First-principles data

Within r2SCAN, palladium(II) selenide (PdSe) [Fm-3m] (remark: doubtful: it includes the strain energy of another functional's geometry) is found to have a structural energy difference relative to the R-3m form of -18.25 meV atom⁻¹.
MgIn2Se4 [Fd-3m] was studied in rev-vdW-DF2, where its structural energy difference relative to the R-3m form equals 20.46 meV atom⁻¹.